DFT results

Ca6AsNSb2 (space group Fm-3m) by MACE-MPA-0 (machine-learned potential) (remark: doubtful: the cell and its end members may not have kept one structure) → formation energy referenced to the Pm-3m phases of Ca3NSb and Ca3AsSb 1.407 meV atom⁻¹